Simulation summary

HSE06 run on tetragonal B2AsP [#115], interstitial arsenic finished: (+/0) CTL above the VBM = 0.18 eV, (+/0) CTL below the CBM = 1.62 eV, (0/-) CTL above the VBM = 0.99 eV, (0/-) CTL below the CBM = 0.81 eV
r2SCAN+U run on BaMgCoF6 [C2/c], (111) surface, ending in F over F and Co, from the bulk band edges finished: IP = 6.18 eV
r2SCAN+rVV10 run on monoclinic V2TeSe3 [#6] finished: exfoliation energy = 23.4 meV Å⁻², exfoliation energy E_exf = 83 meV per atom, monolayer DOS at E_F = 0.28 per eV per atom, work function difference ΔΦ between the two faces of the monolayer = 0.27 eV, monolayer total magnetic moment = 2.62 μB per formula unit
r²SCAN run on arsenopyrite-type RhP2 [P21/c], self-trapped electron (remark: no self-trapped carrier was found) finished: polaron self-trapping energy = 0.00 eV